We ran HSE06 on the (110) surface of La6CN2 (P-1) (9.2 Å film) (remark: doubtful: it includes the strain energy of another functional's geometry) and found that its surface energy is 0.74 J/m2.

When the neutral Va_P defect (site 2 of 2) in triclinic Al7P4As3 (P1) (28-atom cell) is calculated with HSE06, the mean outward shift of the defect site's first shell of neighbours is -0.199 Å and the largest shift of a host atom is 0.364 Å.